According to HSE06-D3(BJ)//r2SCAN+rVV10, the reaction SnCl* + F* + HCl(g) → SnCl2* + HF(g) at a top Sn atom (originally bonded to 6 F) on SnF4(001) (1.65 nm² cell) (remark: not checked against measurements; a state may be metastable) has a reaction energy ΔE for taking up the ligand of 0.26 eV.
According to r2SCAN meta-GGA, cubic tantalum metal (Im-3m) ((112)[-1-11] shear with a fixed superimposed hydrostatic pressure of 4 GPa, other stresses relaxed to their hydrostatic values, stress and strain in excess of the hydrostatic preload) (remark: past the first instability in r2SCAN) has a Cauchy shear stress at 17.5% shear strain of 6.58 GPa, a Cauchy shear stress at 19.3% shear strain of 6.62 GPa, a Cauchy shear stress at 21% shear strain of 6.59 GPa, a Cauchy shear stress at 22.8% shear strain of 6.41 GPa and a Cauchy shear stress at 24.5% shear strain of 5.93 GPa.